Compound & Case & Functional & Remark & Result \\
\hline
gaseous GeCl2(OtBu) & name: (tert-butoxo)dichlorogermanium & r²SCAN-D4//ωB97X-D3(BJ) & not checked against measurements & vertical ionization energy 8.73 eV; vertical electron affinity 2.25 eV; adiabatic electron affinity 3.27 eV; anion vertical detachment energy 4.04 eV \\
gaseous WH6 & name: tungsten hexahydride & B2GP-PLYP-D3(BJ)//ωB97X-D3(BJ) & not checked against measurements & vertical ionization energy 10.92 eV; adiabatic ionization energy (the cation is rearranged) 8.66 eV; vertical electron affinity 0.88 eV; adiabatic electron affinity 1.41 eV; anion vertical detachment energy 2.50 eV \\
gaseous OPh & name: phenoxyl radical & B2GP-PLYP-D3(BJ)//ωB97X-D3(BJ) & not checked against measurements; spin-contaminated & vertical ionization energy 8.46 eV; vertical electron affinity 2.29 eV; anion vertical detachment energy 2.45 eV \\
gaseous Ta(NtBu)(NH2) & name: amido(tert-butylimido)tantalum & ωB97M-V//ωB97X-D3(BJ) & not checked against measurements & vertical ionization energy 6.48 eV; adiabatic ionization energy 6.39 eV; vertical electron affinity 0.48 eV; adiabatic electron affinity 0.82 eV \\
gaseous ZrCl4(NHMe2) & name: tetrachloro(dimethylamine)zirconium & ωB97M-V//ωB97X-D3(BJ) & not checked against measurements & vertical ionization energy 10.89 eV; adiabatic ionization energy (the cation is in loosely held pieces) 8.92 eV; vertical electron affinity 0.85 eV; adiabatic electron affinity 1.35 eV; anion vertical detachment energy 1.68 eV \\
gaseous In(NHMe)3 & name: tris(methylamido)indium & PBE0-D3(BJ)//ωB97X-D3(BJ) & not checked against measurements & vertical ionization energy 7.64 eV; adiabatic ionization energy 7.37 eV; adiabatic electron affinity 0.59 eV; anion vertical detachment energy 1.23 eV \\
gaseous NiCp2 & name: bis(cyclopentadienyl)nickel & ωB97M-V//ωB97X-D3(BJ) & may be wrong, to judge by measurements & vertical ionization energy 6.92 eV \\
gaseous Ta(tBu)Cl4 & name: (tert-butyl)tetrachlorotantalum & ωB97M-V//ωB97X-D3(BJ) & not checked against measurements & vertical ionization energy 10.03 eV; adiabatic ionization energy 8.18 eV; vertical electron affinity 2.04 eV; adiabatic electron affinity 2.35 eV; anion vertical detachment energy 2.61 eV \\